| crystal | space group | method | remark | mixing energy relative to BaZn₂AlGe and BaHg₂AlGe in the Imm2 structure [meV atom⁻¹] |
|---|---|---|---|---|
| BaZnHgAlGe | C2 | SG4 | doubtful: it includes the strain energy of another functional's geometry | -23.94 |